First-principles data

With r2SCAN+rVV10, we obtain for a neutral Ga-on-In antisite (site 2 of 5) in In5GaP2As4 (P3m1) (36-atom cell, from the pure elements) a formation energy of -0.20 eV.